Computed values

| Compound | Symmetry | Case | experiment | Theory | Result |
|---|---|---|---|---|---|
| B4EuMn | Cmmm, #65 | - | - | DFT-r2SCAN | D_calc 6.84 g/cm^3; decomposition energy (negative if stable) 43 meV atom⁻¹; cohesive energy per atom 5.47 eV/atom; DOS at the Fermi level 0.36 per eV per atom |
| cubic sodium aluminum hexahydride | - | - | Na3AlH6 (P21/c): density = 1.45 g/cm³ | DFT-r2SCAN | D_calc 1.49 g/cm^3; decomposition energy (negative if stable) 34 meV atom⁻¹; cohesive energy per atom 2.31 eV/atom |
| CdF6RbSc | F-43m, #216 | - | - | DFT-r2SCAN | D_calc 3.88 g/cm^3; cohesive energy per atom 4.64 eV/atom |
| Al8Ti | I4/mmm, #139 | - | - | DFT-PBE | D_calc 2.97 g/cm^3; decomposition energy (negative if stable) 82 meV atom⁻¹; cohesive energy per atom 3.73 eV/atom; DOS at the Fermi level 0.61 per eV per atom |
| ordered ZrMoI2.5Cl4.5 | P1, #1 | - | - | r²SCAN+U | D_calc 3.45 g/cm^3 |
| IrY | P6_3/mmc, #194 | - | - | DFT-PBE | D_calc 10.09 g/cm^3; decomposition energy (negative if stable) 75 meV atom⁻¹; cohesive energy per atom 6.47 eV/atom; DOS at the Fermi level 1.20 per eV per atom |
| Cu4S4Ti | I-42m, #121 | - | - | DFT-r2SCAN | D_calc 4.63 g/cm^3; decomposition energy (negative if stable) -52 meV atom⁻¹; cohesive energy per atom 4.29 eV/atom |
| LiCoSO3F3 | P-1 | - | - | r²SCAN+U | D_calc 2.97 g/cm^3; decomposition energy (negative if stable) 24 meV atom⁻¹ |
| Ba7Gd2O10 | R-3m, #166 | - | - | DFT-r2SCAN | D_calc 6.52 g/cm^3; decomposition energy (negative if stable) 31 meV atom⁻¹; cohesive energy per atom 5.66 eV/atom |
| BiRhBr | P21/c | - | - | r²SCAN+rVV10 | D_calc 9.25 g/cm^3; decomposition energy (negative if stable) 261 meV atom⁻¹; cohesive energy per atom 3.47 eV/atom; DOS at the Fermi level 0.23 per eV per atom |
| Fr2CuIr(CN)6 | Fm-3m | - | - | r²SCAN+rVV10 | D_calc 4.69 g/cm^3; decomposition energy (negative if stable) 83 meV atom⁻¹ |
| cubic K2O3Sn2 | - | - | K2O3Sn2 (rhombohedral, R-3m): density = 3.98 g/cm³ | DFT-PBE | D_calc 3.91 g/cm^3; decomposition energy (negative if stable) -58 meV atom⁻¹; cohesive energy per atom 3.93 eV/atom |
| AgTaF6 (silver hexafluorotantalate) | P4_2/mcm, #132 | - | - | DFT-r2SCAN | D_calc 5.69 g/cm^3; decomposition energy (negative if stable) -41 meV atom⁻¹; cohesive energy per atom 4.98 eV/atom |
| Ca2MnO6Ru | P2_1/c, #14 | - | - | DFT-r2SCAN | D_calc 5.05 g/cm^3; decomposition energy (negative if stable) -1 meV atom⁻¹; cohesive energy per atom 5.43 eV/atom; DOS at the Fermi level 0.17 per eV per atom |
| KBe2(BO3)F2 (KBBF) | R-3c, #167 | - | KBe2(BO3)F2 (R32): density = 2.4 g/cm³ (single crystal) | DFT-r2SCAN | D_calc 2.44 g/cm^3; decomposition energy (negative if stable) -26 meV atom⁻¹; cohesive energy per atom 5.81 eV/atom |
| MgSnF4 | P3m1 | - | - | DFT-PBE | D_calc 2.66 g/cm^3; decomposition energy (negative if stable) 75 meV atom⁻¹; cohesive energy per atom 4.37 eV/atom |
| AlF6RbTl2 | Fm-3m, #225 | - | - | DFT-r2SCAN | D_calc 6.08 g/cm^3; decomposition energy (negative if stable) 23 meV atom⁻¹; cohesive energy per atom 4.31 eV/atom |
| CuRbS2Zn | I-4m2, #119 | - | CuRbS2Zn (tetragonal): density = 4.34 g/cm³ (calculated from X-ray cell) | DFT-r2SCAN | D_calc 4.40 g/cm^3; decomposition energy (negative if stable) 24 meV atom⁻¹; cohesive energy per atom 3.32 eV/atom |
| Cs2As3 | Fmmm | - | - | DFT-PBE | D_calc 3.88 g/cm^3; decomposition energy (negative if stable) -36 meV atom⁻¹; cohesive energy per atom 2.53 eV/atom |
| CsCuF5Li2 | C2/c, #15 | - | - | DFT-r2SCAN | D_calc 3.34 g/cm^3; decomposition energy (negative if stable) 137 meV atom⁻¹; cohesive energy per atom 3.93 eV/atom |
| B7Ca2Si | Cmmm, #65 | - | - | DFT-r2SCAN | D_calc 2.47 g/cm^3; decomposition energy (negative if stable) 12 meV atom⁻¹; cohesive energy per atom 5.70 eV/atom; DOS at the Fermi level 0.11 per eV per atom |
| TlCdI3 | Cmcm | - | - | r²SCAN+rVV10 | D_calc 6.43 g/cm^3; decomposition energy (negative if stable) 12 meV atom⁻¹; cohesive energy per atom 2.32 eV/atom |
| Cs2CaBr4 | I4/mmm | no spin | - | r²SCAN+rVV10 | D_calc 3.68 g/cm^3; cohesive energy per atom 3.58 eV/atom |
| ordered Mg0.75Zn0.25S | Cmmm, #65 | - | - | r²SCAN+rVV10 | D_calc 3.23 g/cm^3; decomposition energy (negative if stable) 82 meV atom⁻¹; cohesive energy per atom 3.87 eV/atom |
| CaCo4Cu3O12 | Im-3, #204 | - | - | r²SCAN+U | D_calc 6.14 g/cm^3; decomposition energy (negative if stable) 46 meV atom⁻¹; DOS at the Fermi level 0.39 per eV per atom |
| CsDyZnSe3 | Cmcm | - | density = 5.59 g/cm³ (orthorhombic, 153 K, X-ray density from lattice parameters) | DFT-r2SCAN | D_calc 5.43 g/cm^3; decomposition energy (negative if stable) -32 meV atom⁻¹ |
| Ag3BaP3Sr2 | P-62m, #189 | - | - | DFT-r2SCAN | D_calc 5.48 g/cm^3; decomposition energy (negative if stable) 45 meV atom⁻¹; cohesive energy per atom 3.56 eV/atom |
| NiCrO4 | Cmcm | - | - | DFT-r2SCAN | D_calc 4.27 g/cm^3; cohesive energy per atom 4.90 eV/atom |
| RbOH·2H2O | I4mm, #107 | - | - | DFT-r2SCAN | D_calc 2.62 g/cm^3; cohesive energy per atom 3.53 eV/atom |
| CaMnTc2O6 | P21/m | - | - | r²SCAN+U | D_calc 5.74 g/cm^3; decomposition energy (negative if stable) 11 meV atom⁻¹ |
| GeLiMn | P6_3/mmc, #194 | - | - | DFT-r2SCAN | D_calc 4.84 g/cm^3; decomposition energy (negative if stable) -17 meV atom⁻¹; cohesive energy per atom 3.20 eV/atom; DOS at the Fermi level 0.21 per eV per atom |
| Ta3I7 | Pa-3 | no spin | Ta3I7 (Cmce): density = 6.85 g/cm³ | rev-vdW-DF2 | D_calc 6.86 g/cm^3 |